Calculated properties

Ti_Hf substitutional defect in the TiN(001)/m-HfO2(010)/TiN(001) heterostructure, 3.3 Å from the electrode's outer plane at interface 1, in the monoclinic HfO2, at a site bonded to 7 O, 9.4×10¹³ per cm² | r²SCAN (remark: one site in one model; includes another atom's leaving its site; includes a wider rearrangement of the stack; not checked against measurements) | formation energy at the electrode's Fermi level (against hcp Ti and hcp Hf): 1.05 eV